{"compound": "Al on Ga's site with added H near the interface of amorphous SiO2 on β-Ga2O3(-201)", "system": "2.5 Å deep, β-Ga2O3 side of interface 1", "method": "HISS", "remark": "one site in one model; involves a charge at which the stack's own anions bond to each other; its depth differs with its charge; the same calculation in HSE06 missed its lab check", "(+3/+1) trap energy level above the β-Ga2O3 valence band (ET − EV) [eV]": 1.47}
{"compound": "S-decorated V_O near the interface between amorphous Al2O3 and the (-201) face of β-Ga2O3", "system": "1.1 Å from interface 1 on the amorphous Al2O3 side", "method": "r2SCAN meta-GGA", "remark": "one site in one model; a metastable level in HSE06; the glass itself may hold the carrier; the same calculation in HSE06 missed its lab check", "(+1/0) trap energy level above the β-Ga2O3 valence band (ET − EV) [eV]": 0.91}